Calculated properties

Crystal  Space group  Functional  Hole eff. mass (directional harmonic avg.) [mₑ]
ordered Ge$_{0.125}$Si$_{0.875}$C  R3m  GFN1-xTB (tight binding)  0.979